Calculated properties

According to MACE-MPA-0 (machine-learned potential), MnFe₃ [No. 123] has an energy difference ΔE with respect to the C2/m phase of -7.08 meV atom⁻¹.